Computed values

As1 Ir1 S4 (C2/m, monoclinic) / r2SCAN+rVV10 / stiffness matrix element C44 75.9 GPa / stiffness matrix element C55 46.1 GPa / stiffness matrix element C66 26.7 GPa / stiffness matrix element C15 -22.9 GPa / stiffness matrix element C25 -8.2 GPa / stiffness matrix element C35 -60.0 GPa